Relaxed structures from a DFT study of Sb on Hf's site in HfSiO4 (I41/amd)

They can include metastable forms and reference structures, such as a clean host or a free molecule. Learned potentials proposed many of the starting structures, and made any amorphous part.

A periodic cell (Hf29O120SbSi30, charge +1), relaxed in HSE06:
180
Lattice="9.8718 3.2906 8.9562 3.2906 -9.8718 -8.9562 -3.2906 9.8718 -8.9562" pbc="T T T"
O 0.001 0.455 -16.792
Si 0 1.645 -15.671
O 1.209 -1.639 -15.259
O 1.21 1.644 -14.602
Hf 3.289 1.642 -14.175
O 3.293 -0.441 -13.764
O -0.002 3.723 -13.1
Si 3.29 -1.655 -12.687
Hf 0 1.645 -12.679
O 2.079 -4.974 -12.267
O 2.081 1.643 -12.274
O 4.503 1.645 -12.273
O 2.081 -1.663 -11.606
O 4.499 -1.663 -11.606
Si 3.291 -4.987 -11.201
Si 3.292 1.64 -11.194
Hf 0.003 4.938 -11.192
O 0.001 0.433 -10.78
O 6.582 0.437 -10.782
O -0.001 2.857 -10.78
O 6.59 2.862 -10.779
O 3.291 -6.227 -10.104
O 3.29 -3.793 -10.106
O 3.291 0.425 -10.12
O 3.298 2.853 -10.117
Sb 3.291 -8.227 -9.703
Hf 3.289 -1.656 -9.709
Si 0 1.645 -9.703
Si 6.585 1.647 -9.703
Hf 3.301 4.934 -9.698
O 1.208 -1.652 -9.289
O 5.368 -1.651 -9.289
O -1.208 4.942 -9.289
O 1.221 4.936 -9.286
O 5.439 4.935 -9.301
O 5.362 -4.944 -8.628
O 1.212 1.646 -8.626
O 5.376 1.645 -8.624
O 7.801 1.653 -8.628
O -1.217 8.235 -8.627
Hf 3.29 -4.919 -8.189
Si 6.581 -1.645 -8.211
Hf 3.293 1.642 -8.215
Si 0.005 4.937 -8.212
Si 6.632 4.936 -8.206
O 3.29 -7.037 -7.836
O 3.289 -2.855 -7.797
O 3.289 -0.436 -7.801
O 3.308 3.726 -7.801
O 3.309 6.144 -7.801
O 6.578 -2.857 -7.134
O 6.585 -0.433 -7.134
O 0.003 3.726 -7.132
O 6.619 3.724 -7.14
O 0.001 6.148 -7.134
O 6.617 6.149 -7.139
Hf 6.582 -4.933 -6.718
Si 3.289 -1.641 -6.717
Hf 0 1.645 -6.728
Hf 6.581 1.642 -6.718
Si 3.3 4.935 -6.719
Hf 0.004 8.222 -6.718
O 2.082 -4.943 -6.303
O 4.496 -4.944 -6.303
O 2.078 1.647 -6.307
O 4.504 1.646 -6.304
O 8.667 1.653 -6.303
O 2.079 8.224 -6.304
O 4.502 8.229 -6.304
O 2.077 -1.646 -5.64
O 4.5 -1.642 -5.641
O 8.662 -1.649 -5.641
O 2.086 4.937 -5.643
O 4.513 4.934 -5.643
O 8.663 4.937 -5.646
Si 3.289 -4.937 -5.218
Hf 6.581 -1.645 -5.225
Si 3.29 1.647 -5.232
Si 9.874 1.646 -5.218
Hf 0.003 4.934 -5.231
Hf 6.583 4.938 -5.219
Si 3.291 8.226 -5.225
O 6.582 -6.15 -4.811
O 6.578 -3.726 -4.81
O -0.001 0.436 -4.804
O 6.585 0.435 -4.81
O 0.001 2.855 -4.804
O 6.581 2.859 -4.811
O -0.001 7.005 -4.807
O 6.58 7.022 -4.808
O 3.29 -3.723 -4.146
O 9.88 -3.731 -4.147
O 3.282 0.44 -4.147
O 9.873 0.432 -4.146
O 3.284 2.854 -4.148
O 9.874 2.858 -4.144
O 3.293 7.015 -4.147
O 3.288 9.438 -4.147
Si 6.577 -4.938 -3.733
Hf 3.294 -1.646 -3.732
Hf 9.869 -1.645 -3.732
Si 0 1.645 -3.736
Si 6.586 1.647 -3.733
Hf 3.295 4.939 -3.732
Si 6.582 8.236 -3.731
O 1.212 -1.608 -3.311
O 5.369 -1.642 -3.317
O 7.793 -1.649 -3.317
O 1.214 4.9 -3.312
O 5.369 4.936 -3.316
O 7.791 4.938 -3.318
O 7.791 -4.938 -2.653
O 5.372 1.647 -2.653
O 5.372 -4.938 -2.649
O 1.19 1.646 -2.615
O 7.79 1.647 -2.649
O 5.373 8.244 -2.649
O 7.791 8.244 -2.65
Hf 9.855 -4.937 -2.261
Hf 3.308 1.646 -2.261
Si 6.581 -1.645 -2.239
Hf 9.869 1.643 -2.236
Si 6.58 4.941 -2.238
Hf 3.291 8.226 -2.238
O 3.291 -2.851 -1.826
O 9.88 -2.865 -1.822
O 3.283 -0.426 -1.823
O 9.872 -0.44 -1.826
O 3.282 3.719 -1.823
O 3.29 6.144 -1.826
O 6.587 -2.858 -1.162
O 6.576 -0.432 -1.162
O 6.575 3.728 -1.161
O 6.581 6.156 -1.164
O 6.582 10.374 -1.15
Hf 6.583 8.237 -0.753
Si 3.289 -1.641 -0.747
Si 9.874 -1.65 -0.747
Hf 6.571 1.647 -0.742
Si 3.287 4.934 -0.747
O 11.163 -4.936 -0.346
O 2 1.645 -0.346
O 4.434 1.646 -0.345
O 8.652 1.645 -0.33
O 4.504 8.232 -0.333
O 11.089 -1.654 0.329
O 4.499 -1.645 0.332
O 8.664 -1.646 0.332
O 4.497 4.936 0.332
O 8.66 4.935 0.33
Hf 6.581 -1.645 0.743
Si 9.867 1.644 0.744
Hf 6.579 4.939 0.741
Si 3.24 1.645 0.751
Hf 6.582 11.5 0.767
O 6.563 0.437 1.155
O 6.564 2.855 1.155
O 6.584 7.017 1.155
O 6.583 9.436 1.159
O 3.255 0.432 1.817
O 9.871 0.433 1.822
O 3.253 2.857 1.816
O 9.87 2.855 1.824
Hf 9.868 -1.641 2.238
Si 6.572 1.646 2.237
Si 6.583 8.222 2.239
O 7.794 4.934 2.649
O 5.369 4.935 2.652
O 5.36 1.647 3.313
O 7.786 1.643 3.313
O 7.795 8.227 3.317
Hf 9.869 1.647 3.725
Si 6.583 4.934 3.724
O 9.874 -0.424 4.149
O 6.588 3.727 4.808
Hf 6.577 1.642 5.224
O 8.659 1.681 5.645
O 8.682 4.935 6.342
Si 9.872 1.696 6.711
O 9.872 2.936 7.808

A periodic cell (Hf29O120SbSi30, net moment 1 μB), relaxed in HSE06:
180
Lattice="9.8718 3.2906 8.9562 3.2906 -9.8718 -8.9562 -3.2906 9.8718 -8.9562" pbc="T T T"
O 0 0.413 -16.704
Si 0 1.645 -15.652
O 1.215 -1.658 -15.252
O 1.214 1.645 -14.578
Hf 3.291 1.646 -14.176
O 3.292 -0.434 -13.767
O -0.001 3.726 -13.102
Si 3.293 -1.644 -12.689
Hf 0 1.645 -12.681
O 2.079 -4.94 -12.275
O 2.081 1.646 -12.268
O 4.503 1.645 -12.273
O 2.081 -1.642 -11.612
O 4.504 -1.641 -11.612
Si 3.29 -4.924 -11.2
Si 3.293 1.648 -11.194
Hf -0.003 4.938 -11.196
O 0.001 0.433 -10.779
O 6.585 0.433 -10.781
O 0 2.857 -10.779
O 6.579 2.855 -10.785
O 3.29 -6.114 -10.09
O 3.291 -3.713 -10.124
O 3.294 0.437 -10.117
O 3.292 2.859 -10.118
Sb 3.291 -8.227 -9.703
Hf 3.292 -1.639 -9.703
Si 0 1.645 -9.703
Si 6.583 1.646 -9.704
Hf 3.285 4.937 -9.703
O 1.214 -1.646 -9.289
O 5.37 -1.644 -9.288
O -1.214 4.937 -9.289
O 1.209 4.939 -9.29
O 5.359 4.936 -9.283
O 5.37 -4.933 -8.623
O 1.212 1.646 -8.627
O 5.371 1.648 -8.628
O 7.792 1.642 -8.623
O -1.21 8.224 -8.622
Hf 3.29 -4.926 -8.2
Si 6.581 -1.645 -8.211
Hf 3.293 1.648 -8.211
Si -0.002 4.938 -8.213
Si 6.569 4.935 -8.206
O 3.291 -2.851 -7.796
O 3.292 -0.43 -7.794
O 3.287 3.726 -7.795
O 3.286 6.149 -7.795
O 3.291 -6.994 -7.747
O 6.583 -2.857 -7.133
O 6.58 -0.434 -7.133
O -0.001 3.726 -7.139
O 6.585 3.724 -7.132
O 0 6.148 -7.133
O 6.585 6.147 -7.132
Hf 6.58 -4.934 -6.719
Si 3.292 -1.641 -6.717
Hf 0 1.645 -6.726
Hf 6.583 1.643 -6.719
Si 3.29 4.938 -6.718
Hf 0.001 8.226 -6.717
O 2.076 -4.923 -6.296
O 4.503 -4.923 -6.296
O 2.081 1.646 -6.304
O 4.505 1.647 -6.308
O 8.66 1.633 -6.296
O 2.079 8.227 -6.302
O 4.502 8.225 -6.302
O 2.08 -1.644 -5.641
O 4.503 -1.646 -5.641
O 8.66 -1.645 -5.641
O 2.079 4.937 -5.64
O 4.503 4.939 -5.643
O 8.658 4.936 -5.622
Si 3.289 -4.932 -5.221
Hf 6.581 -1.645 -5.225
Si 3.295 1.646 -5.23
Si 9.873 1.641 -5.221
Hf 0 4.936 -5.23
Hf 6.581 4.935 -5.22
Si 3.291 8.226 -5.225
O 6.58 -6.147 -4.81
O 6.582 -3.724 -4.81
O 0 0.432 -4.828
O 6.58 0.433 -4.81
O 0 2.859 -4.828
O 6.583 2.856 -4.81
O 0.003 7.014 -4.807
O 6.581 7.015 -4.81
O 9.859 -3.724 -4.155
O 3.303 0.433 -4.155
O 3.303 2.86 -4.155
O 3.288 -3.722 -4.142
O 9.874 0.431 -4.142
O 9.873 2.855 -4.146
O 3.29 7.015 -4.148
O 3.292 9.438 -4.148
Si 0 1.645 -3.755
Si 6.577 -4.935 -3.733
Hf 3.293 -1.644 -3.732
Hf 9.87 -1.647 -3.732
Si 6.586 1.644 -3.733
Hf 3.291 4.936 -3.733
Si 6.58 8.225 -3.733
O 1.212 -1.642 -3.319
O 5.37 -1.647 -3.317
O 7.792 -1.644 -3.317
O 1.211 4.932 -3.318
O 5.369 4.936 -3.317
O 7.792 4.935 -3.311
O 5.366 -4.935 -2.656
O 7.787 -4.936 -2.654
O 1.233 1.645 -2.703
O 5.376 1.645 -2.654
O 7.797 1.644 -2.656
O 5.368 8.222 -2.656
O 7.791 8.223 -2.656
Hf 9.862 -4.937 -2.25
Hf 3.301 1.646 -2.25
Si 6.581 -1.645 -2.24
Hf 9.875 1.643 -2.24
Si 6.579 4.933 -2.238
Hf 3.291 8.226 -2.24
O 3.288 -2.856 -1.823
O 9.869 -2.857 -1.828
O 3.294 -0.434 -1.828
O 9.875 -0.435 -1.823
O 3.293 3.726 -1.828
O 3.287 6.148 -1.824
O 6.58 -2.857 -1.163
O 6.583 -0.434 -1.163
O 6.58 3.722 -1.162
O 6.578 6.144 -1.161
O 6.581 10.294 -1.168
Si 3.29 -1.643 -0.747
Si 9.872 -1.648 -0.747
Hf 6.587 1.643 -0.747
Si 3.289 4.935 -0.748
Hf 6.58 8.22 -0.747
O 11.05 -4.937 -0.361
O 2.113 1.646 -0.361
O 4.513 1.645 -0.326
O 8.663 1.642 -0.334
O 4.502 8.225 -0.332
O 4.503 -1.642 0.33
O 8.66 -1.649 0.33
O 11.082 -1.643 0.334
O 4.501 4.933 0.328
O 8.66 4.935 0.329
Hf 6.581 -1.645 0.745
Si 3.303 1.645 0.75
Si 9.874 1.643 0.743
Hf 6.579 4.933 0.745
Hf 6.582 11.507 0.756
O 6.586 0.432 1.161
O 6.585 2.855 1.161
O 6.58 7.011 1.162
O 6.581 9.432 1.16
O 3.287 0.434 1.824
O 9.872 0.433 1.823
O 3.287 2.857 1.824
O 9.873 2.855 1.817
Hf 9.871 -1.645 2.239
Si 6.583 1.643 2.238
Si 6.581 8.222 2.239
O 5.367 4.933 2.648
O 7.791 4.934 2.652
O 5.369 1.642 3.313
O 7.793 1.644 3.316
O 7.792 8.225 3.315
Hf 9.872 1.645 3.726
Si 6.577 4.934 3.727
O 9.869 -0.433 4.149
O 6.569 3.721 4.802
Hf 6.581 1.645 5.223
O 8.661 1.649 5.638
O 8.64 4.936 6.253
Si 9.872 1.633 6.712
O 9.873 2.823 7.823

A periodic cell (Hf29O120SbSi30, charge -2, net moment 1 μB), relaxed in HSE06:
180
Lattice="9.8718 3.2906 8.9562 3.2906 -9.8718 -8.9562 -3.2906 9.8718 -8.9562" pbc="T T T"
O -0.016 0.429 -16.753
Si -0.016 1.64 -15.675
O 1.201 -1.662 -15.262
O 1.177 1.633 -14.584
Hf 3.274 1.634 -14.218
O 3.266 -0.454 -13.786
O -0.017 3.719 -13.104
Si 3.289 -1.652 -12.693
Hf -0.034 1.642 -12.692
O 4.343 1.632 -12.37
O 2.073 -4.935 -12.271
O 1.966 1.643 -12.217
O 4.485 -1.673 -11.596
O 2.07 -1.642 -11.627
Si 3.282 -4.944 -11.193
Si 3.229 1.638 -11.21
Hf -0.009 4.928 -11.193
O -0.046 0.43 -10.771
O -0.056 2.861 -10.771
O 6.572 0.242 -10.445
O 6.573 3.033 -10.445
O 3.299 -6.154 -10.118
O 3.265 -3.734 -10.118
O 3.285 0.429 -10.121
O 3.292 2.848 -10.123
Hf 3.272 -8.234 -9.707
Hf 3.292 -1.654 -9.707
Si -0.02 1.646 -9.702
Si 6.573 1.637 -9.656
Hf 3.288 4.928 -9.696
O 1.216 -1.642 -9.324
O -1.22 4.939 -9.285
O 1.203 4.916 -9.285
O 5.341 -1.769 -9.238
O 5.335 5.042 -9.238
O 5.354 -4.919 -8.629
O 5.354 1.637 -8.557
O 7.791 1.637 -8.557
O 1.207 1.667 -8.645
O -1.224 8.189 -8.645
Hf 3.282 -4.944 -8.209
Si 6.575 -1.684 -8.197
Hf 3.295 1.636 -8.213
Si -0.009 4.928 -8.209
Si 6.57 4.958 -8.197
O 3.307 -7.016 -7.789
O 3.257 -2.872 -7.789
O 3.289 -0.445 -7.797
O 3.285 3.715 -7.804
O 3.253 6.143 -7.773
O 6.584 -2.878 -7.094
O 6.574 -0.458 -7.133
O -0.02 3.716 -7.134
O 6.571 3.732 -7.133
O 0.003 6.14 -7.134
O 6.561 6.152 -7.094
Hf 6.572 -4.954 -6.711
Si 3.29 -1.656 -6.719
Hf -0.008 1.631 -6.723
Hf 6.573 1.637 -6.716
Si 3.274 4.917 -6.717
Hf -0.009 8.224 -6.723
O 2.072 -4.961 -6.3
O 4.492 -4.927 -6.3
O 2.072 1.646 -6.306
O 4.492 1.634 -6.281
O 8.653 1.64 -6.282
O 2.072 8.229 -6.296
O 4.49 8.221 -6.298
O 4.511 -1.66 -5.653
O 8.634 4.934 -5.653
O 2.096 -1.649 -5.628
O 8.656 -1.616 -5.647
O 2.058 4.88 -5.647
O 4.489 4.89 -5.647
Si 3.282 -4.944 -5.225
Hf 6.586 -1.658 -5.226
Si 3.276 1.629 -5.221
Si 9.869 1.646 -5.221
Hf -0.009 4.928 -5.225
Hf 6.559 4.933 -5.226
Si 3.281 8.165 -5.208
O 6.553 -6.147 -4.823
O 6.584 -3.732 -4.791
O 0.007 0.438 -4.829
O 6.573 0.423 -4.805
O -0.024 2.854 -4.807
O 6.572 2.851 -4.805
O 0.007 7.002 -4.807
O 6.561 7.006 -4.791
O 9.869 -3.628 -4.201
O 3.277 6.902 -4.201
O 3.291 -3.735 -4.148
O 3.287 0.416 -4.147
O 9.873 0.443 -4.138
O 3.272 2.832 -4.138
O 9.858 2.858 -4.148
O 3.288 9.28 -4.049
Si 6.574 -4.951 -3.726
Hf 3.307 -1.658 -3.736
Hf 9.868 -1.628 -3.726
Si -0.016 1.636 -3.736
Si 6.573 1.637 -3.731
Hf 3.277 4.903 -3.726
Si 6.571 8.226 -3.726
O 1.308 -1.659 -3.261
O 5.378 -1.663 -3.324
O 7.794 -1.649 -3.315
O 1.2 4.919 -3.314
O 5.352 4.923 -3.315
O 7.767 4.938 -3.324
O 5.356 -4.959 -2.655
O 1.204 1.626 -2.671
O 5.359 1.637 -2.657
O 7.786 1.638 -2.657
O 7.789 8.234 -2.655
O 7.772 -4.928 -2.633
O 5.373 8.202 -2.633
Hf 9.86 -4.936 -2.2
Si 6.581 -1.659 -2.241
Hf 3.277 1.624 -2.236
Hf 9.868 1.65 -2.236
Si 6.564 4.934 -2.241
Hf 3.285 8.211 -2.2
O 3.33 -2.877 -1.815
O 9.859 -2.839 -1.834
O 3.32 -0.446 -1.815
O 9.87 -0.424 -1.809
O 3.276 3.698 -1.809
O 3.286 6.114 -1.834
O 6.564 -2.863 -1.156
O 6.576 -0.443 -1.181
O 6.57 3.717 -1.181
O 6.581 6.137 -1.156
O 6.562 10.299 -1.167
Si 3.293 -1.662 -0.746
Si 9.866 -1.646 -0.743
Hf 6.573 1.637 -0.746
Si 3.279 4.92 -0.743
Hf 6.567 8.218 -0.739
O 2.057 1.626 -0.368
O 11.095 -4.829 -0.282
O 4.478 1.636 -0.329
O 8.667 1.638 -0.329
O 4.519 8.104 -0.282
O 4.495 -1.651 0.342
O 11.081 -1.678 0.327
O 8.655 -1.646 0.335
O 4.49 4.921 0.335
O 8.651 4.925 0.342
Si 3.252 1.634 0.735
Si 9.894 1.64 0.735
Hf 6.559 11.51 0.743
Hf 6.574 -1.64 0.751
Hf 6.572 4.915 0.751
O 6.573 0.419 1.095
O 6.573 2.856 1.095
O 6.602 7.003 1.183
O 6.57 9.431 1.152
O 3.168 0.4 1.776
O 9.979 0.405 1.776
O 3.166 2.869 1.776
O 9.977 2.875 1.776
Hf 9.864 -1.643 2.245
Si 6.573 1.637 2.194
Si 6.581 8.229 2.24
O 5.364 4.925 2.659
O 7.783 4.918 2.661
O 5.177 1.638 2.983
O 7.968 1.636 2.983
O 7.796 8.266 3.309
Hf 9.871 1.64 3.694
Si 6.574 4.981 3.748
O 9.883 -0.45 4.133
O 6.567 3.867 4.908
Sb 6.573 1.637 5.225
O 8.802 1.643 5.543
O 8.66 4.947 6.317
Si 9.916 1.636 6.702
O 9.861 2.845 7.792

A periodic cell (Hf29O120SbSi30, charge -3), relaxed in HSE06:
180
Lattice="9.8718 3.2906 8.9562 3.2906 -9.8718 -8.9562 -3.2906 9.8718 -8.9562" pbc="T T T"
O 0.004 0.42 -16.749
Si -0.002 1.636 -15.678
O 1.194 -1.698 -15.302
O 1.191 1.669 -14.591
Hf 3.293 1.608 -14.178
O 3.071 -0.432 -13.836
O -0.035 3.73 -13.097
Si 3.593 -1.564 -12.684
Hf -0.029 1.647 -12.699
O 2.097 -4.92 -12.282
O 4.314 1.641 -12.35
O 1.937 1.671 -12.192
O 2.193 -1.539 -11.65
O 4.411 -2.147 -11.314
Si 3.28 -4.942 -11.173
Si 3.216 1.635 -11.199
Hf -0.02 4.933 -11.195
O -0.038 0.429 -10.781
O -0.065 2.867 -10.765
O 6.58 0.296 -10.663
O 6.596 2.929 -10.573
O 3.31 -6.187 -10.134
O 3.305 0.421 -10.11
O 3.272 2.842 -10.1
O 3.128 -3.815 -10.017
Hf 3.281 -8.239 -9.715
Hf 3.267 -1.698 -9.682
Si -0.016 1.643 -9.708
Si 6.582 1.607 -9.703
Hf 3.293 4.93 -9.7
O 1.206 -1.649 -9.317
O -1.224 4.948 -9.287
O 1.199 4.931 -9.291
O 5.345 4.969 -9.263
O 5.356 -1.688 -9.185
O -1.217 8.218 -8.656
O 5.351 -4.933 -8.625
O 1.206 1.65 -8.642
O 5.374 1.585 -8.597
O 7.797 1.581 -8.601
Hf 3.248 -4.961 -8.19
Si 6.6 -1.672 -8.168
Hf 3.303 1.632 -8.22
Si -0.009 4.943 -8.21
Si 6.577 4.936 -8.221
O 3.3 -7.03 -7.8
O 3.263 -2.873 -7.758
O 3.282 -0.431 -7.769
O 3.281 3.715 -7.784
O 3.265 6.133 -7.8
O 6.602 -2.878 -7.085
O 6.606 -0.455 -7.099
O 0.002 3.732 -7.135
O 6.58 3.713 -7.149
O 6.557 6.131 -7.115
O 0.001 6.155 -7.135
Hf 6.575 -4.959 -6.7
Si 3.3 -1.646 -6.706
Hf 6.59 1.633 -6.726
Hf -0.002 1.656 -6.723
Si 3.284 4.936 -6.718
Hf 0.01 8.248 -6.7
O 2.099 8.288 -6.357
O 2.053 -4.957 -6.294
O 4.484 -4.935 -6.293
O 8.66 1.64 -6.287
O 2.083 1.659 -6.304
O 4.51 1.654 -6.296
O 4.461 8.232 -6.307
O 8.641 4.931 -5.663
O 2.099 -1.638 -5.622
O 4.521 -1.649 -5.64
O 8.674 -1.609 -5.641
O 2.082 4.945 -5.627
O 4.499 4.92 -5.648
Si 3.266 -4.937 -5.224
Hf 6.604 -1.655 -5.209
Si 9.894 1.643 -5.234
Si 3.296 1.665 -5.227
Hf 6.568 4.939 -5.238
Hf 0.01 4.993 -5.209
Si 3.207 8.45 -5.096
O 6.542 -6.143 -4.831
O 6.585 -3.73 -4.786
O 0.017 0.449 -4.832
O 6.591 0.432 -4.805
O 0.006 2.877 -4.808
O 6.594 2.86 -4.817
O 6.545 7.01 -4.796
O 0.129 7.053 -4.813
O 9.88 -3.625 -4.222
O 3.313 0.445 -4.156
O 9.876 2.864 -4.171
O 3.285 -3.723 -4.15
O 9.917 0.446 -4.14
O 3.292 2.875 -4.15
O 3.383 7.054 -4.147
O 1.942 8.99 -3.961
Sb 3.399 10.969 -3.931
Si 6.569 -4.958 -3.727
Hf 3.322 -1.641 -3.733
Hf 9.886 -1.644 -3.719
Si 6.614 1.65 -3.738
Si 0.006 1.654 -3.744
Hf 3.294 4.992 -3.74
Si 6.534 8.233 -3.727
O 5.39 -1.657 -3.32
O 1.301 -1.626 -3.286
O 7.804 -1.643 -3.314
O 5.359 4.928 -3.322
O 7.771 4.949 -3.331
O 1.22 4.953 -3.276
O 5.348 -4.959 -2.658
O 1.227 1.626 -2.678
O 7.833 1.648 -2.673
O 5.392 1.654 -2.671
O 7.768 8.234 -2.664
O 7.769 -4.945 -2.642
O 5.345 8.243 -2.625
Hf 9.869 -5.042 -2.281
Hf 3.3 1.648 -2.251
Hf 9.979 1.655 -2.275
Si 6.594 -1.657 -2.232
Si 6.568 4.942 -2.247
Hf 3.168 8.142 -2.194
O 3.314 -2.861 -1.827
O 9.872 -2.872 -1.846
O 3.328 -0.433 -1.829
O 9.9 -0.437 -1.811
O 3.287 3.703 -1.818
O 3.331 6.104 -1.806
O 6.575 -2.871 -1.168
O 6.585 -0.431 -1.19
O 6.582 3.729 -1.185
O 6.572 6.148 -1.164
O 6.603 10.302 -1.166
Si 9.868 -1.676 -0.754
Si 3.303 -1.647 -0.75
Hf 6.606 1.64 -0.78
Hf 6.553 8.229 -0.754
Si 3.282 4.898 -0.73
O 2.078 1.643 -0.361
O 4.504 1.65 -0.351
O 11.103 -4.896 -0.303
O 8.67 1.657 -0.343
O 4.511 8.153 -0.285
O 8.646 -1.653 0.315
O 4.508 -1.649 0.32
O 4.494 4.914 0.341
O 8.654 4.932 0.335
O 11.05 -1.716 0.355
Si 3.287 1.645 0.723
Si 9.874 1.645 0.731
Hf 6.575 4.94 0.749
Hf 6.581 11.505 0.738
Hf 6.577 -1.641 0.796
O 6.618 0.454 1.076
O 6.568 2.879 1.101
O 6.569 9.432 1.146
O 6.598 7.016 1.177
O 3.241 0.42 1.766
O 9.918 0.427 1.796
O 3.263 2.862 1.79
O 9.932 2.87 1.791
Hf 9.794 -1.653 2.246
Si 6.586 1.657 2.163
Si 6.594 8.238 2.241
O 5.372 4.944 2.643
O 7.793 4.948 2.637
O 5.311 1.569 3.132
O 7.88 1.693 3.125
O 7.816 8.278 3.302
Hf 9.891 1.651 3.71
Si 6.585 4.971 3.737
O 9.873 -0.44 4.131
O 6.59 3.834 4.844
O 8.798 1.587 5.563
O 8.681 4.945 6.303
Si 9.928 1.634 6.703
O 9.868 2.846 7.781

A periodic cell (Hf29O120SbSi30, charge -4, net moment 1 μB), relaxed in HSE06:
180
Lattice="9.8718 3.2906 8.9562 3.2906 -9.8718 -8.9562 -3.2906 9.8718 -8.9562" pbc="T T T"
O 0.012 0.422 -16.746
Si 0.007 1.64 -15.675
O 1.19 -1.701 -15.304
O 1.195 1.67 -14.583
Hf 3.318 1.618 -14.179
O 3.069 -0.431 -13.846
O -0.025 3.732 -13.099
Si 3.583 -1.563 -12.686
Hf -0.021 1.647 -12.699
O 4.309 1.635 -12.353
O 2.098 -4.923 -12.285
O 1.924 1.672 -12.161
O 2.184 -1.529 -11.656
O 4.397 -2.148 -11.315
Si 3.28 -4.94 -11.175
Si 3.223 1.632 -11.196
Hf -0.018 4.935 -11.195
O -0.047 0.428 -10.776
O -0.075 2.87 -10.764
O 6.593 2.916 -10.567
O 6.457 0.24 -10.437
O 3.314 -6.187 -10.138
O 3.31 0.426 -10.094
O 3.277 2.844 -10.098
O 3.116 -3.817 -10.018
Hf 3.281 -8.24 -9.717
Hf 3.278 -1.698 -9.679
Si -0.019 1.645 -9.709
Si 6.552 1.621 -9.657
Hf 3.295 4.924 -9.699
O 1.209 -1.651 -9.324
O 1.198 4.929 -9.292
O -1.225 4.952 -9.289
O 5.345 4.96 -9.256
O 5.324 -1.752 -9.145
O -1.225 8.211 -8.665
O 5.349 -4.898 -8.638
O 7.788 1.621 -8.571
O 1.204 1.663 -8.645
O 5.358 1.679 -8.536
Hf 3.252 -4.957 -8.193
Si 6.591 -1.671 -8.175
Hf 3.299 1.637 -8.209
Si -0.012 4.945 -8.213
Si 6.581 4.934 -8.219
O 3.307 -7.027 -7.8
O 3.279 -0.425 -7.757
O 3.269 3.715 -7.781
O 3.264 6.126 -7.815
O 3.235 -2.875 -7.749
O 6.615 -2.869 -7.071
O 6.595 -0.446 -7.105
O -0.002 3.734 -7.137
O 6.59 3.727 -7.128
O 6.565 6.135 -7.121
O -0.003 6.156 -7.139
Hf 6.575 -4.952 -6.708
Si 3.294 -1.645 -6.703
Hf 6.583 1.643 -6.709
Hf -0.005 1.655 -6.727
Si 3.283 4.939 -6.72
Hf 0.005 8.255 -6.707
O 2.09 8.241 -6.384
O 4.472 8.177 -6.353
O 2.056 -4.961 -6.293
O 4.485 -4.925 -6.298
O 8.659 1.64 -6.276
O 2.078 1.669 -6.298
O 4.505 1.656 -6.269
O 4.502 4.919 -5.656
O 8.647 4.936 -5.664
O 2.098 -1.634 -5.612
O 4.52 -1.649 -5.641
O 8.674 -1.601 -5.642
O 2.08 4.949 -5.632
Si 3.27 -4.935 -5.226
Hf 6.604 -1.652 -5.217
Si 9.895 1.641 -5.231
Si 3.285 1.671 -5.215
Hf 6.573 4.941 -5.24
Hf 0.01 4.997 -5.212
Si 3.222 8.427 -5.155
O 6.534 -6.135 -4.836
O 6.588 -3.724 -4.781
O 6.59 0.432 -4.797
O 0.027 0.458 -4.839
O 0 2.883 -4.809
O 6.595 2.861 -4.805
O 6.559 7.009 -4.802
O 0.115 7.053 -4.815
O 3.292 -3.72 -4.153
O 9.877 -3.624 -4.241
O 9.876 2.863 -4.169
O 3.392 7.044 -4.187
O 3.302 0.449 -4.148
O 9.92 0.444 -4.139
O 3.283 2.883 -4.141
O 1.928 8.959 -3.972
Sb 3.459 10.696 -3.953
Si 6.57 -4.957 -3.728
Hf 9.888 -1.652 -3.724
Hf 3.321 -1.638 -3.732
Si 6.613 1.649 -3.728
Si 0.004 1.657 -3.747
Hf 3.298 5.011 -3.74
Si 6.544 8.226 -3.727
O 5.391 -1.654 -3.323
O 1.318 -1.634 -3.265
O 7.807 -1.642 -3.315
O 5.366 4.928 -3.327
O 7.776 4.949 -3.332
O 1.219 4.959 -3.28
O 5.35 -4.959 -2.658
O 1.224 1.629 -2.682
O 7.834 1.643 -2.668
O 5.389 1.653 -2.665
O 7.787 8.244 -2.675
O 7.769 -4.947 -2.642
O 5.38 8.191 -2.604
Hf 9.869 -5.076 -2.29
Hf 9.981 1.652 -2.272
Si 6.596 -1.656 -2.237
Hf 3.298 1.658 -2.246
Si 6.573 4.941 -2.249
Hf 3.169 8.194 -2.237
O 9.878 -2.884 -1.855
O 3.322 -2.86 -1.829
O 3.33 -0.428 -1.829
O 9.911 -0.444 -1.818
O 3.282 3.712 -1.811
O 3.348 6.115 -1.835
O 6.575 -2.872 -1.176
O 6.585 -0.432 -1.193
O 6.58 3.724 -1.192
O 6.591 6.138 -1.158
O 6.577 10.302 -1.168
Si 9.876 -1.687 -0.766
Si 3.297 -1.644 -0.755
Hf 6.607 1.64 -0.764
Hf 6.543 8.221 -0.753
Si 3.283 4.927 -0.743
O 2.075 1.637 -0.375
O 11.108 -4.904 -0.299
O 8.676 1.646 -0.343
O 4.5 1.66 -0.346
O 4.52 8.134 -0.266
O 8.65 -1.654 0.294
O 11.055 -1.728 0.349
O 4.503 -1.645 0.31
O 4.493 4.928 0.334
O 8.655 4.931 0.336
Si 9.883 1.644 0.729
Si 3.275 1.654 0.722
Hf 6.575 4.929 0.748
Hf 6.568 11.506 0.74
Hf 6.578 -1.643 0.776
O 6.61 0.447 1.083
O 6.594 2.872 1.084
O 6.568 9.433 1.147
O 6.607 7.011 1.182
O 3.217 0.419 1.751
O 9.939 0.421 1.787
O 3.198 2.888 1.76
O 9.964 2.878 1.775
Hf 9.799 -1.654 2.234
Si 6.581 1.659 2.181
Si 6.595 8.237 2.238
O 5.372 4.932 2.637
O 7.793 4.937 2.636
O 5.227 1.674 3.023
O 7.926 1.717 3.067
O 7.816 8.281 3.3
Hf 9.88 1.661 3.705
Si 6.583 4.957 3.737
O 9.855 -0.444 4.131
O 6.586 3.828 4.847
O 8.817 1.614 5.545
O 8.68 4.942 6.301
Si 9.927 1.635 6.7
O 9.867 2.846 7.783
